Calculated properties

compound; system; theory; remark; result
Mo(110) surface under thermal ALD of Mo with Mo(C₆H₆)(CO)₃, O₂ and H₂ supplied in turn; doses: 10 Pa for 2 s then 100 Pa for 10 s then 100 Pa for 10 s, with 5 s purges; a mean-field microkinetic model on optB88-vdW//rev-vdW-DF2 (worse than guessing on published processes); "this model missed its lab check; the model has no sink for the precursor's carbon, so any that stays limits growth; saturation is unsure, as dense layers rebuild the surface; self-limited growth, with solid MoO2 favoured; the precursor alone deposits more if its residues can form a compound"; net Mo growth per cycle (300 °C) 2.4 atoms/nm²
thermal ALD of MoSi2 on Si-terminated tetragonal MoSi2(112) from MoH2Cp2, then Si2H6; doses: 10 Pa for 2 s then 100 Pa for 10 s, with 5 s purges; a mean-field microkinetic model on r2SCAN+rVV10//rev-vdW-DF2 (worse than guessing on published processes); "this model missed its lab check; growth from the precursor alone may be false; the model has no sink for the precursor's carbon, so any that stays limits growth; saturation is unsure, as dense layers rebuild the surface; no growth of MoSi2, with solid SiC favoured; that may be false, as this functional puts deposition too far uphill"; "net Mo growth per cycle (100 °C) 0.00 atoms/nm²; net Si growth per cycle (100 °C) 0.00 atoms/nm²; net Mo growth per cycle (200 °C) 0.00 atoms/nm²; net Si growth per cycle (200 °C) 0.00 atoms/nm²; net Mo growth per cycle (300 °C) 0.00 atoms/nm²; net Si growth per cycle (300 °C) 0.00 atoms/nm²"
thermal ALD of Mo₃Si on Si-terminated Mo₃Si(110) using MoOCl₄ and then SiH₃Cl; doses: 10 Pa for 2 s then 100 Pa for 10 s, with 5 s purges; a mean-field microkinetic model on r2SCAN+rVV10//rev-vdW-DF2 (worse than guessing on published processes); "this model missed its lab check; some by-products' volatility is assumed; saturation is unsure, as dense layers rebuild the surface; no growth of Mo3Si, with solid SiO2 favoured; that may be false, as this functional puts deposition too far uphill"; "net Mo growth per cycle (100 °C) 0.00 atoms/nm²; net Si growth per cycle (100 °C) 0.00 atoms/nm²; net Mo growth per cycle (200 °C) 0.00 atoms/nm²; net Si growth per cycle (200 °C) 0.00 atoms/nm²; net Mo growth per cycle (300 °C) 0.00 atoms/nm²; net Si growth per cycle (300 °C) 0.00 atoms/nm²"